Computed values

Crystal, System, Theory, Remark, Lattice thermal conductivity at 300 K (with only the defect's force-constant change) [W/(m K)]
beta-silicon carbide, "Sr_Si center, defect conc. 1E20/cm3, q = +2, 2 unpaired e⁻, excl. free-carrier scattering", HSE06 (partly with r²SCAN force constants) + T-matrix and Boltzmann transport, "the same calculation in r2SCAN missed its lab check on dopants that give free carriers; the defect's scattering is probably a little low; leaves out scattering by the defect's spin or reorientation; may not be converged in the phonon mesh; from a small supercell, whose images affect the defect strongly", 197